Simulation summary

With r2SCAN+rVV10, we obtain for rhombohedral AuInSe2 in R-3m a formation enthalpy of -0.4 eV atom⁻¹.